formula, case, functional, remark, reaction energy from the separated reactants to the adsorbed products [eV]
beta-Si3N4 (0001) with 6.0 OH and 6.0 NH groups per nm², "reaction O-H* + Mo(cht)(CO)3 → O-Mo(CO)3(cht·H)* (Mo(cht)(CO)3 = tricarbonyl(cycloheptatriene)molybdenum), cell footprint 1.50 nm²", ωB97M-V//r2SCAN+rVV10, not checked against measurements; the slab has a lower form, -0.73